First-principles data

compound & system & functional & remark & C_Q(¹⁷O) [MHz] \\
\hline
a-InGaZnO₄ & O atom (bonded to 2 Ga and 1 Zn; 3.92 Å from the defect) at interstitial H (charge -1; as a hydroxyl; nearest metals Zn at 2.4 Å, Ga at 2.5 Å, Ga at 2.7 Å, Zn at 2.9 Å and Zn at 2.9 Å) & HSE06 on r2SCAN geometries & such values missed their lab check; a learned potential made the glass; it may ionize in a larger cell; metals trap two of the electrons, and in HSE06 such forms are almost never as stable as charge +1 & 4.66 \\